Calculated properties

## substitutional N at the O site in amorphous InGaZnO4 quenched at 270 K/ps, oxygen site, original nearest neighbors: Ga 1.82 Å, In 2.14 Å, In 2.32 Å
DD-PBE0 results
remark: a learned potential made the glass; not checked against measurements, and a related check on crystals missed; a single hole may be bound too weakly; one site in one model
effective U of the defect: -0.70 eV

## WC [P-6m2], Si diffusion by exchange with a vacancy, substitutional on the W site, paired with V_W
optB86b-vdW on r2SCAN geometries results
remark: not checked against measurements; activation energies built on it missed their lab check
activation energy for migration within the (001) plane: 3.59 eV
upper limit on the migration energy for diffusion in all three dimensions: 4.23 eV
highest saddle-point energy for solute jumps, relative to the most stable solute–vacancy pair: 0.58 eV

## an isolated pair of neutral Mo and Tc atoms, lowest electronic state found, classical scattering by the repulsive part of the potential, by centre-of-mass energy
scalar-relativistic ωB97M-V results
remark: not checked against measurements
diffusion cross section at 100 eV: 4.33 Å²
diffusion cross section at 300 eV: 2.95 Å²
diffusion cross section at 1000 eV: 1.75 Å²
diffusion cross section at 3000 eV: 0.929 Å²

## oxygen-deficient Er-doped rutile TiO2 (2 Ti-site Er and 1 O vacancy in 16 f.u.), most stable of the configurations tested, unstressed P1 structure, axes as in ideal rutile with a ≤ b
r2SCAN+rVV10 results
remark: this method missed its lab check; the rutile cell can't hold a distortion that may lower it; the cell is polar, so this may be a frozen ferroelectric's response; undoped rutile TiO2 comes out much too soft
soft-mode wavenumber along a: 63 cm^-1
ω_soft (E ∥ b): 57 cm^-1
frequency of the soft mode polarized along c: 57 cm^-1
Δε_soft/ε_ion along a: 0.14
soft-mode dielectric strength normalised to the sum over all polar phonons (E ∥ b): 0.14
ratio of the soft-mode dielectric strength to the ionic permittivity along c: 0.40

## the reaction CHCHCCCH* → CHCHCCC* + H* on Ni/Si-terminated NiSi(111)
optB88-vdW//rev-vdW-DF2 results
remark: not checked against measurements
reaction energy at infinite separation of the adsorbed species: 0.50 eV

## monoclinic HfO2 [P2_1/c], Pd dopant on a Hf site, total magnetic moment 0 μB for q = -2 and 1 μB for q = -3
hybrid DFT (HSE06) results
mass-weighted displacement ΔQ between charge states -2 and -3: 2.13 amu^½ Å
max. atomic displacement, -2/-3: 0.20 Å

## In-terminated InP(001) capped with HfO2, In atom (bonded to 4 P at 2.54 to 2.55 Å; 6.5 Å into the InP from the interface) in a stack
PBEsol ΔSCF on HSE06 geometries results
remark: atoms' shifts narrowly missed their lab check; one small model of the interface
core-level shift (CLS) of In 3d from its mean binding energy at interior sites of the InP: 0.00 eV
indium 3d binding energy shift excluding final-state effects, measured from the average line inside the InP: 0.00 eV
final-state term of ΔE_B(In 3d) relative to the mean line in the InP interior: 0.00 eV

## the gas-phase dissociative electron attachment e⁻ + NbF → Nb⁻ + F
ωB97M-V//ωB97X-D3(BJ) results
remark: not checked against measurements; an atom's spin-orbit lowering may be too small
thermodynamic threshold (T = 0 K): 5.18 eV

## hexagonal La2O3, Y dopant on a La site, total magnetic moment 0 μB for q = 0 and 1 μB for q = -1
DD-r2SCAN results
remark: the host also self-traps holes; such values missed their lab check
E_em for hole capture at q = -1 (vertical, if radiative): 4.55 eV

## gaseous Mg(NH2)(NEtMe), name: amido(ethylmethylamido)magnesium
ωB97M-V//ωB97X-D3(BJ) results
contribution of magnesium 3s atomic orbitals to the molecular orbital holding the excess electron in the relaxed anion: 52 %
contribution of nitrogen 2s atomic orbitals to the molecular orbital holding the excess electron in the relaxed anion: 6 %
contribution of nitrogen 2p atomic orbitals to the molecular orbital holding the excess electron in the relaxed anion: 5 %
portion of the geometry-optimised anion's extra-electron orbital falling outside the shells occupied in the free atoms: 36 %
r_rms of the extra electron's orbital in the relaxed anion: 2.7 Å

## gas-phase ion-pair formation e⁻ + GaMe(OAc) → Ga(OAc)⁺ + CH3⁻ + e⁻
ωB97M-V//ωB97X-D3(BJ) results
remark: not checked against measurements
thermodynamic threshold (T = 0 K): 9.94 eV

## MoO(CH2CHCH2)(ads) → Mo(CH2CHCH2)(ads) + O(ads) on the Mo(110) surface
harmonic transition-state theory on rev-vdW-DF2 results
remark: this method missed its lab check on barriers
log10 of the forward rate coefficient in s⁻¹ at 200 °C: 4.3
log10 of the forward rate coefficient in s⁻¹ at 300 °C: 5.9
log10 of the forward rate coefficient in s⁻¹ at 400 °C: 7.0
log10 of the reverse reaction rate per site in s⁻¹ at unit coverages and 300 °C: 6.2

## amorphous In-Ga-Zn oxide (In:Ga:Zn = 1:1:2), O atom (bonded to 1 In, 1 Ga and 1 Zn; 2.68 Å from the defect) at an O vacancy holding one H (charge +1; as H on metal; the missing O was bonded to 2 Ga and 1 Zn; nearest metals Ga at 1.8 Å, Ga at 2.1 Å, Ga at 3.2 Å, Zn at 3.4 Å and Zn at 3.4 Å)
DFT (r2SCAN) results
remark: not checked against measurements; a learned potential made the glass; includes a lasting rearrangement of the glass; without the cell's charged background, about 0.2 eV higher per unit of positive charge; with the core hole its sign may differ
initial-state chemical shift of the O 1s binding energy from its mean in the defect-free film: 0.16 eV
initial-state ΔBE(O 1s) vs. the same atom without the defect: 0.06 eV

## GaP, Y dopant on a Ga site, zero net charge
DFT (r2SCAN) results
Y off-site displacement Δr: 0.00 Å

## clean Pt(111) surface after uptake of 5.0 Br atoms/nm², removal of one surface atom as PtBr4(g), surface unit cell of 0.80 nm²
r2SCAN+rVV10 results
remark: not checked against measurements; an upper bound; r2SCAN+rVV10's magnetism here may be an artefact
E_removal (easiest site found, any ligands from the surface): 7.55 eV

## gas-phase reaction ZrF4(PH3) → ZrF4 + PH3
a collision-limit estimate on r2SCAN-D4//PBE0-D3(BJ) results
remark: not checked against measurements
log10(k∞,max/s⁻¹) at 200 °C: 12.3
log10(k∞,max/s⁻¹) at 300 °C: 13.1